First-principles data

According to HSE, a C-on-N substitution (CN) (site 3 of 4) in Y$_3$Sc$_3$In$_2$N$_8$ (yttrium scandium indium nitride) in R-3m, rhombohedral (1-in-24 replacement) (remark: doubtful: it includes the strain energy of another functional's geometry) has a substitution energy of 3.5 eV.
According to HSEsol, a (001) slab of ZnAs$_2$ (zinc arsenide) in P4$_3$2$_1$2, tetragonal (t$_{film}$ = 9.7 Å) has an ionization energy of 5.2 eV.
At the r²SCAN level, HfGeSi$_2$O$_8$(100) surface in Cmm2, orthorhombic (t$_{film}$ = 9.2 Å) shows an electron affinity of 5.6 eV.
According to GGA-PBEsol, intermetallic Ca$_3$Mg$_2$In$_3$(100) surface in Immm, orthorhombic (t$_{film}$ = 11.7 Å) has a surface energy of 0.9 J/m².
According to HSE06+D3(BJ), a sheet of VPtSSe3 in Cm (1 layer) has a theoretical band gap of 1.0 eV.
According to GGA-PBEsol, ordered Mo$_{0.5}$W$_{0.5}$GeSi in Amm2, orthorhombic has a density of states within about 0.4 eV of the Fermi level of 0.190 states/eV per atom and an energy of mixing from WGeSi and MoGeSi in the Fmm2 structure of -1.749 meV/atom.
At the r²SCAN level, intermetallic Ba$_2$Au$_3$(11-20) surface in R-3m, rhombohedral (t$_{film}$ = 11.9 Å) shows a density of states within about 0.2 eV of the Fermi level of 0.515 states/eV per atom.
At the HSE level, a Se-on-P substitution (SeP) (site 3 of 3) in La$_2$Ni$_4$GeP$_3$ in Cmm2, orthorhombic (1-in-9 replacement) shows a substitution energy of 0.3 eV.